DFT results

formula & case & functional & remark & result \\
\hline
gas-phase reaction MoO2HBr → MoO2 + HBr & - & r²SCAN-D4//PBE0-D3(BJ) & not checked against measurements & 298 K reaction enthalpy 323.0 kJ/mol \\
the gas-phase reaction TiF4 + NH3 → TiF3(NH2) + HF & - & ωB97M-V//PBE0-D3(BJ) & not checked against measurements & 298 K reaction enthalpy 92.6 kJ/mol; reaction free energy at 298 K and 1 bar 85 kJ/mol; reaction free energy at 500 K and 1 bar 80 kJ/mol; reaction free energy at 700 K and 1 bar 74 kJ/mol \\
the gas-phase reaction MoOF4 + Si(NH2)4 → Mo(OSi(NH2)3)(NH2)F4 & second reactant: a molecular model of an amino group; surface modeled: silicon nitride & PBE0-D3(BJ)//ωB97X-D3(BJ) & not checked against measurements & ΔHr(T = 298 K) -40.7 kJ/mol \\
gas-phase reaction PtO → Pt + O & - & r²SCAN+rVV10//PBE0-D3(BJ) & not checked against measurements; spin-orbit coupling is treated only roughly; a ground state's spin is unsure & ΔHr(T = 298 K) 418.3 kJ/mol \\
gas-phase reaction CH3CH(OH)CH2NCH2 → CH2CHCH2NCH2 + H2O & - & CCSD(T)//PBE0-D3(BJ) & not checked against measurements & ΔHr(T = 298 K) 64.6 kJ/mol \\
MoBr₄ + Si₂H₆ → Mo(SiH₃)₂Br₄ (gas phase, oxidative addition) & - & PW6B95-D3(BJ)//ωB97X-D3(BJ) & the same calculation in ωB97M-V missed its lab check on transition metals' reaction enthalpies & ΔHr(T = 298 K) 86.6 kJ/mol \\
gas-phase reaction CoCp(CO) + Si(CH3)(OSiH3)3 → Co(Si(OSiH3)3)(CH3)Cp(CO) & second reactant: a molecular model of a methyl; surface modeled: a low-k organosilicate & ωB97M-V//ωB97X-D3(BJ) & not checked against measurements; a species has a lower, rearranged form; a species is a high-lying singlet, not what would really form & ΔHr(T = 298 K) 6.8 kJ/mol; molar Gibbs energy change on reaction at 100 °C and a pressure of 1 bar 89.4 kJ/mol; molar Gibbs energy change on reaction at 200 °C and a pressure of 1 bar 111.7 kJ/mol; molar Gibbs energy change on reaction at 300 °C and a pressure of 1 bar 133.8 kJ/mol; molar Gibbs energy change on reaction at 400 °C and a pressure of 1 bar 155.9 kJ/mol \\
gas-phase silylation reaction Ga(C₂H₅)₃ + SiH₄ → Ga(C₂H₅)₂(SiH₃) + C₂H₆ & - & PBE0-D3(BJ)//ωB97X-D3(BJ) & not checked against measurements & ΔHr(T = 298 K) -41.5 kJ/mol \\
exchange reaction SnCl₂(g) + Zn(C₂H₅)₂(g) → Sn(C₂H₅)Cl(g) + Zn(C₂H₅)Cl(g) & - & CCSD(T)//ωB97X-D3(BJ) & not checked against measurements & ΔHr(T = 298 K) -10.3 kJ/mol \\
gas-phase reaction ZnH(OiPr) → Zn + iPrOH & - & ωB97M-V//PBE0-D3(BJ) & not checked against measurements & 298 K reaction enthalpy 25.2 kJ/mol; reaction free energy at 298 K and 1 bar -9 kJ/mol; reaction free energy at 500 K and 1 bar -34 kJ/mol; reaction free energy at 700 K and 1 bar -59 kJ/mol \\
ligand-exchange reaction MoOCl₄ + SiH₃N(CH₃)₂ → MoO(N(CH₃)₂)Cl₃ + SiH₃Cl in the gas phase & - & CCSD(T)//ωB97X-D3(BJ) & not checked against measurements & ΔHr(T = 298 K) -101.0 kJ/mol \\
gas-phase reaction RuOF3 → RuOF2 + F & - & CCSD(T)//PBE0-D3(BJ) & not checked against measurements; a ground state's spin is unsure & ΔHr(T = 298 K) 273.4 kJ/mol \\
insertion SiHCl₃(g) + SiH₂(g) → SiH₃SiCl₃(g) & - & r²SCAN-D4//ωB97X-D3(BJ) & - & ΔHr(T = 298 K) -252.7 kJ/mol \\
gas-phase reaction SiH3(NMe2) + NH3 → SiH2(NH2)(NMe2) + H2 & - & PBE0-D3(BJ) & - & 298 K reaction enthalpy -49.8 kJ/mol; molar reaction entropy Δ_rS_m at 298 K and 1 bar -28 J/(mol K) \\
the gas-phase reaction CH3N(CH3)CHCHN(CH3)CH3 → CH3N(CH3)CCH + HN(CH3)2 & - & rev-vdW-DF2//PBE0-D3(BJ) & not checked against measurements & ΔHr(T = 298 K) 168.0 kJ/mol \\
exchange reaction Al(CH₃)₃(g) + Si₂H₆(g) → AlH(CH₃)₂(g) + CH₃SiH₂SiH₃(g) & - & r²SCAN-D4//ωB97X-D3(BJ) & not checked against measurements & ΔHr(T = 298 K) 5.9 kJ/mol \\